Simulation summary

Crystal  Space group  System  Functional  Remark  Electron affinity [eV]  experiment
PbMgSSe  R3m, #160  (11-20) face, 6.1 Å film  DFT (PBE)  -  3.78  -
SnPbS2  Amm2, #38  (010) face, 6.2 Å film  HSE06@PBE  -  3.79  -
GaInSb2  P3m1, #156  (11-20) face, 6.7 Å film  HSE06 hybrid DFT  -  4.25  -
SnGeSi4  Imm2, #44  (010) face, 8.1 Å film, hydrogen-capped  DFT (PBE)  -  3.62  -
AlInBAs3  P3m1, #156  (11-20) face, 3.9 Å film  DFT (PBE)  -  3.94  -
Pt3TeSSe4  -  free-standing 2D crystal  rev-vdW-DF2  doubtful  4.62  -
HfLi2F6  P-31m, #162  (10-10) face, 4.3 Å film  DFT (PBE)  -  0.87  -
SnZrN2Cl2  C2/m, #12  free-standing 2D crystal, 2 layers  optB88-vdW  -  6.19  -
half-Heusler PdScSb  F-43m, #216  (110) face, 4.4 Å film  BLYP  -  3.25  -
β-Ga2O3  -  (001) face, 22.6 Å film  DFT (PBEsol)  -  5.74  Ga2O3 (C2/m): electron affinity 4 eV (approximate)
monoclinic ZrO2  P21/c, #14  (010) face, 5.2 Å film  DFT (PBE)  -  1.72  ZrO2 (phase not stated): electron affinity 2.4 eV
Al2O3  R3m, #160  (11-20) face, 9.0 Å film  DFT (PBEsol)  -  3.40  Al2O3 (amorphous): electron affinity 3 eV
GaInPSb  P3m1, #156  (11-20) face, 6.3 Å film  DFT (PBEsol)  -  4.47  -
Mo2WS6  Cm, #8  free-standing 2D crystal, 4 layers  r2SCAN+D3(BJ)  doubtful  4.36  -
ScBiSeTe2  -  free-standing 2D crystal  DFT (PBEsol)  -  4.73  -
MoSe2  -  sheet  AM05  -  3.84  -